Computed values

We ran PET-OMAD-S+D3(BJ) (machine-learned potential) on C7H13Cl2N [P2_12_12_1, orthorhombic] (under an applied pressure of 1 GPa) and found that its lowest optical-branch frequency at the BZ center (negative for an imaginary mode) is 42.03 cm-1.

We ran PBEsol on Mn4Fe2GaSn [Pmmm] and found that its lowest optical-branch frequency at the BZ center (negative for an imaginary mode) is 128.8 cm-1.

When Sr2AuBiO6 [C2/m, monoclinic] is calculated with PBEsol, the lowest optical-branch frequency at the BZ center (negative for an imaginary mode) is 74.11 cm-1, the average high-frequency dielectric constant is 5.546 and the mean long-wavelength refractive index is 2.355.

When Ba3SrGe2O6 [P-3m1, trigonal] is calculated with SevenNet-0 (machine-learned potential), the lowest optical-branch frequency at the BZ center (negative for an imaginary mode) is -103.9 cm-1.

When YPt2Ge2 [P4/nmm, tetragonal] (under an applied pressure of 9 GPa) is calculated with PBEsol, the lowest optical-branch frequency at the BZ center (negative for an imaginary mode) is 57.41 cm-1.

We ran EAM (force field) on MgPd2Ag [F-43m] and found that its lowest optical-branch frequency at the BZ center (negative for an imaginary mode) is 126.8 cm-1.

We ran PBEsol+D3 on ZnAs2Te [R3m, rhombohedral] and found that its lowest optical-branch frequency at the BZ center (negative for an imaginary mode) is 49.38 cm-1.

We ran rVV10 on MnFe4Co2Ni [I4/mmm, tetragonal] and found that its lowest optical-branch frequency at the BZ center (negative for an imaginary mode) is 106.2 cm-1.

We ran r²SCAN on BeHg2Se2Te [P3m1, trigonal] and found that its lowest optical-branch frequency at the BZ center (negative for an imaginary mode) is 18.48 cm-1.

When In3GaAs3Sb [Amm2, orthorhombic] is calculated with PBEsol, the lowest optical-branch frequency at the BZ center (negative for an imaginary mode) is 39.80 cm-1.

When C10H6S2 [P-1, triclinic] (under an applied pressure of 1 GPa) is calculated with rVV10, the lowest optical-branch frequency at the BZ center (negative for an imaginary mode) is 41.52 cm-1.

We ran MACE-MPA-0 (machine-learned potential) on Lu2CuO4 [I4/mmm, tetragonal] and found that its lowest optical-branch frequency at the BZ center (negative for an imaginary mode) is 41.78 cm-1.

When Li2RaPbSe4 [I-42m, tetragonal] is calculated with PBEsol, the lowest optical-branch frequency at the BZ center (negative for an imaginary mode) is 49.87 cm-1.

We ran PET-OMat-S (machine-learned potential) on WPt5 [P4/mmm] and found that its lowest optical-branch frequency at the BZ center (negative for an imaginary mode) is 46.34 cm-1.

We ran rVV10 on Fe2CoGe [P4/mmm] and found that its lowest optical-branch frequency at the BZ center (negative for an imaginary mode) is 146.7 cm-1.

We ran Stillinger-Weber (force field) on Hg2Zn3Se4Te [Imm2, orthorhombic] and found that its lowest optical-branch frequency at the BZ center (negative for an imaginary mode) is 39.93 cm-1.

When CoIn2PbO6 [R3, rhombohedral] is calculated with CHGNet 0.3.0 (machine-learned potential), the lowest optical-branch frequency at the BZ center (negative for an imaginary mode) is 85.56 cm-1.

When NaBaZnBi [F-43m, cubic] is calculated with MACE-MPA-0 (machine-learned potential), the lowest optical-branch frequency at the BZ center (negative for an imaginary mode) is 62.36 cm-1.

When NbAu2 [Immm, orthorhombic] is calculated with PET-OMat-S (machine-learned potential), the lowest optical-branch frequency at the BZ center (negative for an imaginary mode) is 74.20 cm-1.

When VW7 [P4/mmm, tetragonal] is calculated with PET-OMat-S (machine-learned potential), the lowest optical-branch frequency at the BZ center (negative for an imaginary mode) is 129.2 cm-1.

When TiVGe2Si2 [F222, orthorhombic] is calculated with PBEsol, the lowest optical-branch frequency at the BZ center (negative for an imaginary mode) is 117.4 cm-1.

We ran PBEsol on KNa2Bi [Pmmn] and found that its lowest optical-branch frequency at the BZ center (negative for an imaginary mode) is 34.37 cm-1.

When BaSrScFeO6 [F-43m, cubic] is calculated with MACE-MPA-0 (machine-learned potential), the lowest optical-branch frequency at the BZ center (negative for an imaginary mode) is 38.09 cm-1.

We ran HISS on CoCuIn [I4mm, tetragonal] and found that its lowest optical-branch frequency at the BZ center (negative for an imaginary mode) is 160.1 cm-1.

We ran PBEsol on Ti2HfC [P6_3/mmc, hexagonal] and found that its lowest optical-branch frequency at the BZ center (negative for an imaginary mode) is 28.26 cm-1.

We ran PET-OMat-S (machine-learned potential) on SrBiSeS [R3m] and found that its lowest optical-branch frequency at the BZ center (negative for an imaginary mode) is 60.91 cm-1.

We ran MACE-MPA-0 (machine-learned potential) on Al6BAs7 [R3m, rhombohedral] and found that its lowest optical-branch frequency at the BZ center (negative for an imaginary mode) is 37.97 cm-1.

When In4GeP2Te [I-42m, tetragonal] is calculated with PBEsol, the lowest optical-branch frequency at the BZ center (negative for an imaginary mode) is 48.50 cm-1.

We ran PBEsol on LaCoGe6 [P4/mmm, tetragonal] and found that its lowest optical-branch frequency at the BZ center (negative for an imaginary mode) is -38.25 cm-1.

When IrPTe [P2_1/c, monoclinic] is calculated with PET-MAD-S 1.6 (machine-learned potential), the lowest optical-branch frequency at the BZ center (negative for an imaginary mode) is 97.75 cm-1.

When Pd4Cu3Ge [I4/mmm] is calculated with MACE-MPA-0 (machine-learned potential), the lowest optical-branch frequency at the BZ center (negative for an imaginary mode) is 81.49 cm-1.

We ran SevenNet-0 (machine-learned potential) on Ru7Co [R-3m, rhombohedral] and found that its lowest optical-branch frequency at the BZ center (negative for an imaginary mode) is -72.11 cm-1.